DFT results

We ran DFT-r2SCAN on an O atom (bonded to 1 In, 1 Ga and 1 Zn; 2.25 Å from the defect) at interstitial H (charge +1; as a hydroxyl; nearest metals Ga at 2.4 Å, In at 2.6 Å, Zn at 2.7 Å, Ga at 2.9 Å and Zn at 3.4 Å) in low-density a-InGaZnO4 (ρ = 5.24 g/cm³) (remark: not checked against measurements; a learned potential made the glass; without the cell's charged background, about 0.2 eV higher per unit of positive charge; with the core hole its sign may differ) and found that its initial-state oxygen 1s core-electron binding energy minus its mean value in the film without defects is 0.24 eV and its defect-induced initial-state shift in the O 1s binding energy of the same atom is 0.41 eV.